Simulation summary

Q: What does r2SCAN give for Au4Sn2BiSb (I4/mmm)?
A: The Au 5d partial density of states at the Fermi level per eV per Au atom is 0.11, the Sn 5s partial density of states at the Fermi level per eV per Sn atom is 0.066, the Sn 5p partial density of states at the Fermi level per eV per Sn atom is 0.66, the Bi 6s partial density of states at the Fermi level per eV per Bi atom is 0.032, the Bi 6p partial density of states at the Fermi level per eV per Bi atom is 0.62 and the Sb 5s partial density of states at the Fermi level per eV per Sb atom is 0.046.